## YZnPS (R-3m), ultrathin sheet, 2 ML
rev-vdW-DF2 results
remark: doubtful: the cell isn't fully relaxed
cleavage energy: 0.34 J/m²

## MnTe2S6 (C2/m), sheet, 1 layer
r2SCAN+rVV10 results
cleavage energy: 0.27 J/m²